Computed values

* ordered Ta2.5Nb0.5Rh [P-4m2], V_Ta⁰ (site 2 of 2), 32 atoms per supercell: r²SCAN+D3(BJ) density of states within about 0.4 eV of the Fermi level 0.686 states/eV per atom
* Fe16IrAu [C2/m]: HSE06 density of states within about 0.4 eV of the Fermi level 0.388 states/eV per atom, spin polarisation near the Fermi level -44.14 %, largest spin moment on one atom 3.070 μB
* Mn4AlGe [Pmc21], Mn_Al⁰, 24 atoms per supercell: PBEsol (remark: doubtful) density of states within about 0.4 eV of the Fermi level 0.972 states/eV per atom, spin polarisation near the Fermi level 11.92 %, net spin moment of the cell 24.57 μB, largest spin moment on one atom 2.273 μB
* Zn3InAlSe6 [R3], V_Se⁰ (next to 1 Al, 1 In and 1 Zn), 33 atoms per supercell, pure elements as reference: HSE06 defect formation energy 2.6 eV
* VFeGa [I4mm], (110) surface plane, 6.0 Å thick: PBEsol surface energy 2.0 J/m2
* ordered GaSe0.75S0.25 [Pmn21], V_S⁰, 32 atoms per supercell, pure elements as reference: r²SCAN+rVV10 defect formation energy 3.5 eV
* ordered BaSi0.5Ge0.5Te3 [P1]: LDA (remark: doubtful: it includes the strain energy of another functional's geometry) energy of mixing from BaSiTe3 and BaGeTe3 in the P-1 structure 1.814 meV/atom
* MoTaNbAlC3 [Pm]: r2SCAN volume 12 Å³/atom
* VPd2, (100) film, about 12 Å thick: vdW-DF2 work function 4.8 eV
* VO [P4/nmm], (100) surface, 7.0 Å film: r2SCAN mean distance to the nearest neighbour 1.954 Å, distance between the film's outermost nuclei 5.767 Å, shortest distance between two atoms 1.850 Å
* CuCoS2 [R-3m], (11-20) surface plane, 5.0 Å thick: MACE-MPA-0 (machine-learned potential) surface energy 0.6 J/m2
* ScIrO4 [P21/c], Pd_Ir, 1/8 substitution: HSE06 density of states within about 0.4 eV of the Fermi level 0.261 states/eV per atom
* GdHg [Pm-3m], (110) surface plane, 10.4 Å thick: r2SCAN work function 3.4 eV
* Ta8Ni [I4/mmm], (110) surface plane, 20.2 Å thick: PBEsol density of states within about 0.2 eV of the Fermi level 0.993 states/eV per atom
* La4SbN2 [P21/m]: r²SCAN+SOC density of states within about 0.4 eV of the Fermi level 0.587 states/eV per atom
* LaPdGe2 [Cmcm]: r2SCAN density of states within about 0.4 eV of the Fermi level 0.393 states/eV per atom
* ordered Al0.5Ga0.5 [Amm2], Cd_Al (next to 8 Al and 2 Ga), 1/15 substitution: OFR2 (remark: doubtful: it includes the strain energy of another functional's geometry) substitution energy 0.3 eV
* Sc5GaTe4 [I4/m]: MACE-MPA-0 (machine-learned potential) energy of formation -1.1 eV/atom
* Sr2Sb2Te [I4/mmm]: PBEsol (remark: doubtful) density of states within about 0.2 eV of the Fermi level 0.129 states/eV per atom
* AlSeO4F [P-1], V_F⁰, 28 atoms per supercell: HSE06 (remark: doubtful: the cell, or its vacuum, may be too small for this result) calculated widest gap near the Fermi level 1.999 eV, calculated gap between filled and empty levels 1.999 eV, largest spin moment on one atom 0.313 μB
* AlCu, (010) thin film, thickness ≈ 8 Å, indices referred to the ordered cell, Ti substituted for the outermost Al: HSE06 calculated band gap 0.0 eV
* bcc Fe, Ge_Fe, 1/32 substitution: PBEsol lattice constant a 2.794 Å, mean distance from the doped site to its 8 nearest neighbours 2.456 Å, change in volume per atom 0.784 %
* CaVGe3 [P63/mmc], (11-20) surface plane, 6.1 Å thick: HISS calculated band gap 0.0 eV
* Co2Ge [P4/nmm], (001) surface, 5.8 Å film: r2SCAN mean distance to the nearest neighbour 2.476 Å, distance between the film's outermost nuclei 3.484 Å, shortest distance between two atoms 2.473 Å